Computed values

r²SCAN+D4 predicts that SbOF (space group No. 146) has a ρ_calc of 4.48 g/cm3.
r2SCAN predicts that Ba7Hf6TiO21 (space group No. 148) has a cell volume per atom of 14.3 Å^3/atom.
r²SCAN, averaged at 300 K predicts that LiSbTeO6 (space group No. 146) has a mean hole effective mass m_h* of 4.15 m_e.
r2SCAN gives UWB2 (space group No. 62) a v_F (rms) of 1.37 10⁵ m/s.
r2SCAN gives SbAs3Te6 (space group No. 156) an average electron effective mass of 0.12 m_e.
r2SCAN gives In4SiP (space group No. 164) a magnetic moment of 0.00 μB/atom.
r2SCAN gives HgAl2Te4 (space group No. 111) an ε_∞ (r2SCAN) of 8.44.
r²SCAN, static, by perturbation theory predicts that LiTlHPO3 (space group No. 5) has a maximum static SHG coefficient for parallel polarizations of 3.59 pm/V and a powder average of the second-order non-linear coefficient d at zero frequency of 2.51 pm/V.
HSE06, on the structure from r²SCAN, of the electrons alone, at long wavelengths predicts that NaB2AsO6 (space group No. 148) has a Δn (HSE06) of 0.201 and a HSE06 refractive index of 1.697.
r²SCAN, for the best-conducting or the mean polarisation gives Rb3BrF (space group No. 156) an interband onset energy (interband ε₂ = 1, best-conducting or average polarisation) of 6.68 eV and a lowest plasmon energy for the electric field along the most conductive direction or averaged over directions of 1.65 eV.
r²SCAN+rVV10 predicts that Ge23Si4 (space group No. 227) (gap: HSE06, wavelength: 589, thickness: 500) has a computed E_P at the smallest direct gap of 0.00 eV.
PET-OMat, anharmonic (SCPH), on a structure that the potential relaxed and DFT didn't predicts that Sr2Ac2N3H (space group No. 166) (temperature: 300) has a lowest static mode wavenumber in the superlattice at room temperature from SCPH using a machine-learned force field of 9 cm⁻¹, a static ω of the softest cell-doubling phonon (T = 300 K, SCPH, ML potential) of 9 cm⁻¹, a static-limit frequency of the softest q = 0 optical phonon (if polar) at room temperature from SCPH with a machine-learned force field of 17 cm⁻¹, a degree of anharmonicity σ at room temperature from SCPH with a machine-learning potential of 0.33, a F_vib(300 K, SCPH, MLIP) of -9.5 meV atom⁻¹ and a SCPH stabilisation temperature with a machine-learned force field of 250 K.
r2SCAN predicts that La4Ge3 (space group No. 220) has a fully quasi-harmonic mean linear thermal expansivity at room temperature computed with r2SCAN of 10.5 ×10⁻⁶ K⁻¹ and a percentage of the positive CTE contribution offset by negative-Grüneisen modes at room temperature (r2SCAN) of 0.0 %.
an optimally tuned hybrid gives PON (space group No. 19) a computed band gap of 7.57 eV.
r2SCAN gives Li2SiF6 (space group No. 150) a cell volume per atom of 9.6 Å^3/atom.
r2SCAN gives Sc2Ni2B3C2 (space group I4/mmm) an enthalpy of formation of -0.59 eV per atom.